Computed values

tetragonal HgBeS₂ (space group #122)
functional: a photodiode's simulation (drift-diffusion, with HSE06's gap and AMSET on r²SCAN's bands)
PD bandwidth: 3.87 GHz
efficiency-bandwidth product: 3.87 GHz
saturation photocurrent per unit area: 290.1 A/cm²
QE at 355 nm: 100 %

tetragonal MnPd₆Sb (space group #123)
functional: r2SCAN
crystallographic density Dx: 10.87 g/cm3
ΔE vs. competing phases: 8 meV per atom
atomization energy per atom: 4.18 eV atom⁻¹
density of states at the Fermi level: 0.50 per eV per atom

Li3Sn4Se8 (space group R-3m)
functional: r²SCAN+rVV10, from the Fermi surface
mean plasma energy ħω_p: 3.16 eV

Ti4SiN2 (space group Cmcm), (130) surface
functional: PBEsol
work function φ: 3.89 eV